Simulation summary

Formula  Space group  Case  Theory  Remark  Result
AlAs₂Ga₃P₂  Cm  (010)-oriented surface, slab thickness = 7.9 Å  GGA-PBEsol  -  conduction band minimum below the vacuum level 4.2 eV
AlAs₂B₃P₂  Cm  (010)-oriented surface, slab thickness = 6.8 Å  GGA-PBEsol  -  surface formation energy 1.0 J/m²
CaF₈Mg₃  Pm3̄m  -  GGA-PBEsol  doubtful: it includes the strain energy of another functional's geometry  ΔE_mix vs. Fm3̄m CaF₂ and Fm3̄m MgF₂ 33.90 meV per atom
vacancy-ordered double perovskite cesium hexachloromolybdate(IV)  -  -  GGA-PBE  -  density of states within about 0.2 eV of the Fermi energy 0.768 states/eV per atom; electron spin polarization in an energy window around E_F 100 %; maximum spin magnetic moment on a single atom 1.337 μ_B